DFT results

alpha-quartz GeO2 (space group P3121), Si on Ge's site next to Y on Ge's site, charge -1, C1 symmetry, local vibrational mode: the 6th highest of 7, in a phonon gap | DFT (r2SCAN) (remark: its lab check passed, but had no case like this; the structure may be metastable in r2SCAN) | change in harmonic wavenumber when the defect's silicon-28 atom is replaced by silicon-30: -3.3 cm⁻¹